Simulation summary

MnGeP2 in I-42d, (101) surface
functional: r²SCAN
surface energy γ: 1.15 J/m^2

Mo3Bi2 in I4/mmm, (001) facet
functional: r²SCAN
surface energy γ: 0.11 J/m^2

ZrW2N4 in P-31m, (10-11) facet
functional: r²SCAN
surface energy γ: 2.41 J/m^2

HfTeS in P2/m, (30-1) facet
functional: r2SCAN+rVV10
surface energy γ: 0.25 J/m^2

Y3GaN2 in P6_3/mmc, (10-11) facet
functional: r²SCAN
surface energy γ: 1.26 J/m^2

BaAu2 in P6/mmm, (11-22) surface
functional: r2SCAN+rVV10
surface energy γ: 0.74 J/m^2

NdAlO3 in R-3c, (11-20) surface
functional: r2SCAN+rVV10
surface energy γ: 1.84 J/m^2

AcCdIn in P6_3mc, (10-12) facet
functional: r2SCAN+rVV10
surface energy γ: 0.99 J/m^2

BiSnSbO6 in P312, (0001) facet
functional: r²SCAN
surface energy γ: 0.71 J/m^2

CsFeAlH6 in P312, (0001) facet, non-spin-polarized
functional: r2SCAN+rVV10
surface energy γ: 0.50 J/m^2

ZnSi2PN5 in Cm, (111) facet
functional: r²SCAN
remark: may be polar
surface energy γ: 2.26 J/m^2

GdIn3O6 in Ia-3, (111) facet
functional: r²SCAN
surface energy γ: 0.91 J/m^2

CaY3O2N2 in C2/m, (101) facet
functional: r²SCAN
surface energy γ: 1.05 J/m^2

Na2MgMnF6 in Pna2_1, (100) facet
functional: r2SCAN+U
surface energy γ: 0.70 J/m^2

Ta4CN3 in P-6m2, (40-41) facet
functional: r²SCAN
surface energy γ: 2.95 J/m^2

AgPb2IO6 in Pa-3, (221) facet
functional: r2SCAN+U
remark: perhaps lowered by a distortion
surface energy γ: 0.57 J/m^2